First-principles data

[r²SCAN on HSE06 geometries] α-quartz SiO2 (P3221), Al on Si's site next to interstitial Cu, charge -1, spin 1/2, about C2 symmetry, nucleus: Cu with 2 O at 2.07 Å and 1 Si at 2.30 Å, part of the defect and with the most spin (remark: not checked against measurements; this charge is never the stable one): ⁶³Cu NQCC (eQV_zz/h) = -29.5 MHz